Computed values

crystal  space group  system  functional  result
clean Si(100)-p(2×2) surface with asymmetric dimers  -  F atom (bonded to Si; one of 2 alike) of intact adsorbed SiF2, coverage 0.85 per nm²  r2SCAN+rVV10  interatomic distance between bonded F and Si atoms 1.59 Å; height relative to the topmost heavy atom of the surface before adsorption 2.7 Å
4H-SiC  #186  F<sub>C</sub> center, 4H polytype, charge -1, Cs symmetry  r²SCAN  d(F–Si) at the defect 1.627 Å; net μ<sub>spin</sub> 0 μ_B